Simulation summary

Formula & Symmetry & System & Method & Remark & m$_{h}$* (harmonic average over directions) [m0] \\
\hline
LuNbP$_{2}$I$_{2}$ & Pm & +4.5% (100) biaxial strain & PBE+D3(BJ) & doubtful & 1.487 \\
In$_{2}$GaAl$_{4}$P$_{7}$ & Imm2 & - & DFT (LDA) & - & 0.349 \\